DFT results

Calculations on GaAl2PAs2 (space group Imm2) (-3% biaxial strain in the (100) plane, other dimensions held) with PBEsol yield a mean distance to the nearest neighbour of 2.347 Å, a shortest distance from As to its first shell of neighbours of 2.395 Å and a longest distance from As to its first shell of neighbours of 2.406 Å. With PBEsol, we obtain for Co4Ga (space group I4/m) (spins ferromagnetic) a magnetic moment of 1.05 μB per atom. With PBEsol, we obtain for SiGe10C3 (space group Imm2) a formation energy of 0.60 eV per atom. Calculations on Ni2S3 (space group R-3m) (under 4.5 GPa pressure) with LDA yield a density of states within about 0.2 eV of the Fermi level of 0.385 states/eV per atom. With HSE06, we obtain for Rh3Li2NaTe6 (space group R-3) a formation energy of -0.79 eV per atom. Calculations on C22H12S4 (space group P-1) (under 4 GPa pressure) with rVV10 (remark: doubtful: the cell isn't fully relaxed) yield a hole mass (harmonic mean over directions) of 3.497 m_e. With rVV10, we obtain for ZrNb2Se6 (space group C2/m) a volume of 24.3 Å³ per atom. With PBEsol, we obtain for Sc4LaZn (space group Pmma) a formation energy of 0.01 eV per atom. With optB88-vdW, we obtain for Na2Lu2SbCl5 (space group I4/mmm) (at 1 GPa) a volume of 26.7 Å³ per atom. With EAM (force field), we obtain for Au6PtMg (space group I4/mmm) a shear modulus (Hill average) of 25.95 GPa, a Young's modulus (Hill average) of 73.58 GPa, an elastic constant C11 of 161.0 GPa, an elastic constant C12 of 132.1 GPa, an elastic constant C13 of 148.4 GPa and an elastic constant C33 of 182.8 GPa. Calculations on In4Nb2Ca (space group I4/mmm) with PBEsol+DMFT yield a largest lasting moment of a d shell in the paramagnet of 0.290 μB, a largest instantaneous moment of a d shell of 1.808 μB and a mass enhancement of the quasiparticles of 1.222. With PBEsol, we obtain for GaTlO2 (space group Ima2) a volume of 15.5 Å³ per atom. With PBEsol+DMFT, we obtain for SrMoPO2 (space group P4/mmm) (at 8 GPa) a calculated band gap of 0.00 eV. With AM05+SOC, we obtain for PtNiSi (space group P4/nmm) a density of states within about 0.2 eV of the Fermi level of 0.115 states/eV per atom. With HISS, we obtain for FeWTa2 (space group P4/mmm) (ferromagnetic (001) planes stacked antiferromagnetically) a density of states within about 0.4 eV of the Fermi level of 0.532 states/eV per atom and a largest spin moment on one atom of 2.442 μB. With r2SCAN, we obtain for Si3C4 (space group C2/m) (+3% shear strain between [100] and [010]) an electron effective mass of 0.38 electron masses.